First-principles data

RP-phase Sr3Ti2O7, (001) film clamped to the lattice of SrVO3, space group Ccce by r2SCAN+rVV10 (remark: not checked against measurements) → E(strained) − E(stress-free) 113.0 meV per formula unit, average in-plane stress σ_avg (> 0 for tension) -6.4 GPa, misfit strain um (biaxial, um > 0 for tension) -1.86 %
a-InGaZnO4 (cooling rate 3 K/ps), Zn atom (bonded to 4 O at 1.91 to 2.02 Å), defect-free, melt-quenched sample 4 by LAK on r2SCAN geometries (remark: such values missed their lab check; a learned potential made the glass) → electric quadrupole interaction constant C_Q(⁶⁷Zn) -18.1 MHz